Simulation summary

## CdBe2STe2 (space group C222)
DFT (r2SCAN) results
lowest Γ-point phonon frequency excluding acoustic modes (imaginary reported as negative): -52.53 1/cm